RhClF5 + HCl → RhCl2F4 + HF (gas-phase protonolysis) / PW6B95-D3(BJ)//ωB97X-D3(BJ) (remark: the same calculation in ωB97M-V missed its lab check on transition metals' reaction enthalpies; a species has a lower, rearranged form) / 298 K reaction enthalpy: -98.6 kJ/mol
amorphous In-Ga-Zn oxide (In:Ga:Zn = 4:1:1), In atom (bonded to 6 O; 3.90 Å from the defect) at an O vacancy holding one H (charge -1; as H on metal; the missing O was bonded to 1 In and 2 Ga; nearest metals Ga at 1.6 Å, In at 1.7 Å, Ga at 2.1 Å, In at 3.5 Å and In at 3.6 Å) / LAK on r²SCAN geometries (remark: such values missed their lab check, which had only other elements; a learned potential made the glass; it may ionize in a larger cell; metals trap two of the electrons, and in HSE06 such forms are almost never as stable as charge +1) / ¹¹⁵In C_Q: -212 MHz
interstitial hydrogen in amorphous indium zinc oxide (In:Zn = 1:2), Fermi level at the conduction band edge, relative to ½H2 / DD-PBE0 (remark: a learned potential made the glass; the activation energy is too high, to judge by measurements) / SD over samples of E_f,min + Em,LR, q = +1: 0.12 eV
interstitial O near the interface of amorphous Al2O3 on amorphous In3GaZn2O8, 7.3 Å into the amorphous In3GaZn2O8 from interface 2, bonded to 1 In + 1 O + 1 Zn at charge +2, bonded to 2 In + 2 Zn at charge -2 / DFT-HSE06 (remark: one site in one model; shallow levels aren't counted) / lowest-formation-energy charge state with the Fermi level at the valence band edge of amorphous In3GaZn2O8: 2 e / charge state of lowest formation energy at the conduction band minimum of amorphous In3GaZn2O8: -2 e
α-Al2O3, vacancy–La complex (Va_O–La_Al), charge +1, spin 1/2, about C1 symmetry, nucleus: O with 4 Al at 1.92 to 2.00 Å, 4.25 Å from the atom with the most spin / DFT-HSE06 / site-projected net spin of p character (PAW sphere): 0.011 electrons
gaseous InCl(NMe2)2, name: chlorobis(dimethylamido)indium / binary-encounter-Bethe (BEB) theory on G0W0 levels//ωB97X-D3(BJ) (remark: not checked against measurements) / total EI cross section (70 eV): 24.9 Å² / total EI cross section (100 eV): 24.3 Å² / total EI cross section (200 eV): 19.4 Å² / total EI cross section (500 eV): 11.5 Å² / total EI cross section (1000 eV): 7.02 Å²
GeS2 in the amorphous state, reaction Ge-S + HBr → Ge-Br + H-S of one molecule with one Ge-S bond, at the saddle point for breaking one 2.21 Å bond between the attacked Ge (bonded to 4 S) and the leaving S (bonded to 2 Ge, bond angle 99°), selected for its low transition state / r²SCAN+rVV10 (remark: a learned potential made the glass; the attacked bond doesn't fully break) / Bader effective charge of the Ge being attacked: 1.39 e / AIM charge on the departing sulfur atom: -0.44 e / Bader charge on the Br atom of the molecule: -0.59 e / QTAIM charge of the transferred H atom: 0.20 e
beta-Ga2O3 [C2/m, #12], S–Fe complex (S_O–Fe_Ga), charge +2, spin 5/2, on the O site with 3 Ga at a mean 1.91 Å and the Ga site with 6 O at a mean 2.00 Å, about C1 symmetry, nucleus: Ga with 4 O at 1.84 to 1.86 Å, 3.37 Å from the atom with the most spin / PBEsol on HSE06 geometries / net spin within the atom's Voronoi cell: 0.011 electrons
Ru(0001), with a full layer of H in fcc hollows, F atom (bonded to C; one of 3 alike) of intact adsorbed CF3, coverage 0.99 per nm² / r²SCAN ΔSCF on r²SCAN+rVV10 geometries (remark: not checked against measurements; at best metastable, as a reacted form is lower) / F 1s BE shift (after adding the work function of the surface without adsorbates, reference: F attached to H in HF vapor): -3.34 eV / F 1s BE shift, initial-state part (adsorbate-free surface WF added, reference: F bonded to H in gas-phase HF): 0.66 eV / F 1s BE shift due to final-state effects, referenced to F bound to H in HF vapor (WF of the adsorbate-free surface added to the BE): -4.00 eV
bond-breaking step that turns adsorbed SiI2 into adsorbed SiI plus iodine adatom on Si/Ti-terminated Ti5Si3(0001) / optB88-vdW//rev-vdW-DF2 (remark: the same calculation in rev-vdW-DF2 missed its lab check; the program warned about an electronic state; further bonds break past the saddle) / energy barrier for the surface reaction from the adsorbed initial state: 0.97 eV / apparent activation energy relative to the gas-phase reactant: -2.91 eV
oxygen vacancy with incorporated nitrogen near the interface between amorphous Al2O3 and the amorphous InGaZnO4 beneath it, z = 2.4 Å into amorphous InGaZnO4, with z = 0 at interface 1 / TASK (remark: one site in one model; shallow levels aren't counted; includes a wider rearrangement of the stack; a more oxidized form may be more stable) / lowest-formation-energy charge state with the Fermi level at the valence band edge of amorphous InGaZnO4: 5 e
hydroxylated α-cristobalite SiO2(101) with 4.9 single silanols per nm², reaction O-Sb(OEt)2* + H2O + H2O → O-Sb(OH)(OEt)* + EtOH + H2O (co-reactant's ligand exchange; following O-H* + Sb(OEt)3 → O-Sb(OEt)2* + EtOH; the grafted Sb is bonded to one O of the surface), A = 1.63 nm² per surface cell / ωB97M-V//r²SCAN+rVV10 (remark: not checked against measurements) / E_ads of both co-adsorbed molecules before reaction (negative if bound): -1.24 eV / energy change on going from the separated reactants to the separated products: 0.28 eV / reaction energy ΔE, separated reactants → separated products, at the most favorable site found: 0.15 eV / reaction energy ΔE, separated reactants → adsorbed products (before desorption): -0.52 eV / overall ΔE for desorbing the two volatile by-products: 0.80 eV
solid W(C9H14N2)(CO)5 (C9H14N2 has SMILES C=CCN1[C-]=[N+](CC=C)CC1), molecular crystal, space group P21/c, 4 formula units per primitive cell / rev-vdW-DF2 (remark: this method missed its lab check on differences between like compounds; probably too high, as the crystal has no thermal expansion or disorder) / molar entropy of sublimation at T = 298 K and p = 1 bar: 265 J/(mol K)
a-In–Ga–Zn–O with cation ratio In:Ga:Zn = 5:1:6, In atom (bonded to 5 O; 3.97 Å from the defect) at interstitial H (charge +1; as a hydroxyl; nearest metals Zn at 2.4 Å, In at 2.5 Å, In at 2.6 Å, In at 2.7 Å and In at 3.0 Å) / LAK on r²SCAN geometries (remark: such values missed their lab check, which had only other elements; a learned potential made the glass; the structure isn't a minimum in HSE06; the sign means little, as η is near 1) / ¹¹⁵In C_Q: 142 MHz
gas-phase dissociative ionization e⁻ + Sn(MeCp)2 → Sn(MeCp) + MeCp⁺ + 2 e⁻ / ωB97M-V//ωB97X-D3(BJ) (remark: not checked against measurements; a ground state's spin is unsure) / Eth (thermochemical, 0 K): 10.67 eV
gallium substituting for silicon near the interface of amorphous SiO2 on amorphous InGaZnO4, 1.9 Å from interface 1 in a-SiO2, coordinated by 4 O / TASK (remark: one site in one model; the same calculation in HSE06 missed its lab check) / 0/-1 trap level above the valence band edge of amorphous InGaZnO4: 0.57 eV